Simulation summary

crystal & symmetry & system & method & average volume per atom [Å³/atom] \\
\hline
orthorhombic MoSrO3 & - & - & PET-OMat-S (machine-learned potential) & 13.3 \\
Zn2In3MnS8 & R-3m & - & PBEsol & 20.3 \\
AgRhMg5 & P4/mmm & - & AM05 & 19.7 \\
CuPt5 & P4/mmm & - & PBEsol & 14.4 \\
YAlI & P-3m1 & - & r²SCAN+D3(BJ) & 29.8 \\
Cd2PbSSe2 & Imm2 & - & HISS+SOC & 30.6 \\
CoNiAl2 & I4/mmm & - & PBEsol & 11.5 \\
full-Heusler AlRu2Ti & - & - & PBEsol & 13.7 \\
CCl3F & Pnma & at 6 GPa & r²SCAN+D3(BJ) & 17.2 \\
InNiY & Pnma & - & r2SCAN & 20.2 \\
BaIrRhP2 & I-4m2 & - & optB88-vdW & 20.2 \\
PdBaF5 & Immm & - & MACE-MPA-0 (machine-learned potential) & 19.8 \\
Al5PAs4 & R-3m & - & PBEsol & 17.7 \\
ordered Hg0.2Cd0.8Te & R3m & - & Stillinger-Weber (force field) & 33.9 \\
WAl3 & I4/mmm & - & mBEEF & 14.7 \\
Al3Ti4 & P6/mmm & +2% uniaxial strain along [11-20] & SevenNet-0 (machine-learned potential) & 16.8 \\
MoAgPt & Cmmm & - & LDA & 15.1 \\
ZnCu2Sc & Fm-3m & - & r2SCAN & 14.5 \\
Zn7Pt & Fm-3m & - & SevenNet-l3i5 (machine-learned potential) & 14.9 \\
NiB4 & R-3m & - & PET-OMat-S (machine-learned potential) & 7.3 \\
AlAgRhTi & I-4m2 & - & PBEsol & 15.0 \\
Ta4Mo3 & I4/mmm & -1% uniaxial strain along [100] & PBEsol & 16.4 \\
Li2AgSc & Fm-3m & - & WC & 16.9 \\
SnMgO2 & Imma & - & r²SCAN+D3(BJ) & 16.3 \\
ordered Zr0.8Ti0.2Mg & P4/mmm & -1% biaxial strain in the (001) plane & PET-OMAD-S (machine-learned potential) & 20.5 \\
IrCoRhV & Pmmm & - & PBEsol & 12.6 \\
Al2InTlPo4 & P4/nbm & - & PET-MAD-S 1.6 (machine-learned potential) & 34.5 \\
CsSbN2 & Fd-3m & - & r2SCAN & 22.0 \\
In6AlSb7 & R3m & -0.75% uniaxial strain along [1-100] & PBEsol & 33.8 \\
InHg2Y2 & P4/mbm & -3% biaxial strain in the (100) plane & PBEsol & 24.1 \\
Pt2ZrLi & P4/mmm & - & TM & 15.9 \\
Pt8Nb & I4/mmm & - & GFN1-xTB (tight binding) & 16.9 \\